Simulation summary

IrAl (CsCl prototype), Σ3 (111)[1-10] symmetric tilt grain boundary, Cu on Al site, solute at the most compressed Al site of the GB, 1 atom per 0.62 nm²
functional: r²SCAN
remark: not checked against measurements
segregation energy from a substitutional site in bulk IrAl (negative if bound): 0.94 eV